Simulation summary

## barium gallium molybdenum oxide Ba2GaMoO6 in I4/mmm
r²SCAN+U results
closest Mo–O contact distance: 1.91 Å
closest Ga–O contact distance: 2.00 Å
closest Ba–O contact distance: 2.83 Å

## C3H9AlCl2OSi in P21/c
r²SCAN+rVV10 results
closest H–C contact distance: 1.09 Å
closest Si–O contact distance: 1.72 Å
closest Al–O contact distance: 1.80 Å
closest Al–Cl contact distance: 2.10 Å

## Ba4Au2Bi5 intermetallic in P2/m
r²SCAN+rVV10 results
d_NN(Au–Au): 2.69 Å
closest Au–Bi contact distance: 2.84 Å
d_NN(Bi–Bi): 3.12 Å
closest Ba–Au contact distance: 3.55 Å
closest Ba–Bi contact distance: 3.57 Å

## C16H10AgClN4O6 in P-1
r²SCAN+rVV10 results
closest Ag–N contact distance: 2.22 Å

## Rb3Nb5O14 in P31m
r2SCAN results
closest Nb–O contact distance: 1.80 Å
closest Rb–O contact distance: 2.84 Å

## lithium zirconium iridium germanide LiZrIrGe in F-43m
r2SCAN results
closest Li–Ge contact distance: 2.71 Å
closest Li–Zr contact distance: 2.71 Å
closest Zr–Ir contact distance: 2.71 Å

## Ti2Co7 intermetallic in Fmmm
r2SCAN results
d_NN(Co–Co): 2.22 Å
closest Ti–Co contact distance: 2.56 Å

## calcium rhodium boride Ca2Rh6B in Fm-3m
r2SCAN results
closest Rh–B contact distance: 2.11 Å
closest Ca–Rh contact distance: 2.88 Å

## Mg2BiN in R-3m
r2SCAN results
closest Mg–N contact distance: 2.16 Å
d_NN(Bi–Bi): 3.31 Å

## Cs4Ge(P2S6)2 in C2/c
r²SCAN+rVV10 results
closest P–S contact distance: 1.96 Å
closest Ge–S contact distance: 2.22 Å
closest Cs–S contact distance: 3.40 Å

## calcium magnesium bismuth phosphide CaMg2BiP in P3m1
r²SCAN+rVV10 results
closest Mg–P contact distance: 2.60 Å
closest Mg–Bi contact distance: 2.81 Å
closest Ca–P contact distance: 3.10 Å

## CaZnAsI in R-3m
r²SCAN+rVV10 results
closest Zn–As contact distance: 2.54 Å
closest Ca–As contact distance: 3.01 Å
closest Ca–I contact distance: 3.08 Å

## LiCeBrCl4 in C2/m
r²SCAN+rVV10 results
closest Li–Cl contact distance: 2.34 Å
closest Ce–Cl contact distance: 2.63 Å
closest Ce–Br contact distance: 2.76 Å

## cadmium neptunium fluoride CdNpF6 in Fm-3m
r²SCAN+U results
closest Np–F contact distance: 2.17 Å
closest Cd–F contact distance: 2.22 Å

## Nb4MoSe10 in R3m
r²SCAN+rVV10 results
closest Mo–Se contact distance: 2.56 Å
closest Nb–Se contact distance: 2.60 Å

## Li2V2O5F2 in Cc
r2SCAN results
closest V–O contact distance: 1.60 Å
closest Li–F contact distance: 1.84 Å
closest V–F contact distance: 1.95 Å